Computed values

Formula & Functional & Vertical offset of Ge above the highest atoms of the clean substrate [angstrom] & off-site relaxation distance of germanium [angstrom] & Ge–Si nearest-neighbour distance [angstrom] & Ge–W nearest-neighbour distance [angstrom] & Bader charge on Ge [e] & Maximum host-atom displacement [angstrom] \\
\hline
single Ge_Si defect 0.5 Å beneath the Si-terminated t-WSi2(112) surface & rev-vdW-DF2 & -0.33 & 0.19 & 2.58 & 2.71 & -0.20 & 0.20 \\